First-principles data

## AuCuGa2Te3Se (Cm)
DFT-HSE06 results
energy relative to the composition-weighted average of AuCuGa2Te4 and AuCuGa2Se4 in their I-42m forms: 10.79 meV per atom